Simulation summary

According to r²SCAN-D4//ωB97X-D3(BJ), the gas-phase dissociative ionization e⁻ + SnF4(thf) → SnF4⁺ + THF + 2 e⁻ (thf: tetrahydrofuran) (remark: not checked against measurements) has a thermochemical threshold at 0 K of 14.72 eV.
At the ωB97M-V//ωB97X-D3(BJ) level, the gas-phase dissociative ionization e⁻ + AlMe(OiPr) → Al(OiPr) + CH3⁺ + 2 e⁻ (remark: not checked against measurements) shows a thermochemical threshold at 0 K of 10.98 eV.
At the CCSD(T)//ωB97X-D3(BJ) level, the gas-phase dissociative ionization e⁻ + SeMeCl → SeMe + Cl⁺ + 2 e⁻ (remark: not checked against measurements) shows a thermochemical threshold at 0 K of 15.49 eV.
According to B2GP-PLYP-D3(BJ)//ωB97X-D3(BJ), the gas-phase dissociative electron attachment e⁻ + SnMe2(CF3) → SnMe(CF3) + CH3⁻ (remark: not checked against measurements) has a thermochemical threshold at 0 K of 1.56 eV.